Simulation summary

With r2SCAN+rVV10, we obtain for Hf3AlN (010)/KCl (100) a shortest film–substrate distance of 2.82 Å and a dipole potential step across the interface of 3.16 eV.
Calculations on Pnma CaTiO3(100) on I-42d CuInS2(110), fit 2 with r2SCAN+rVV10 with HSE06 band edges yield a barrier height for holes going from CaTiO3 to CuInS2 of -2.98 eV and a barrier height for electrons going from CuInS2 to CaTiO3 of -0.241 eV.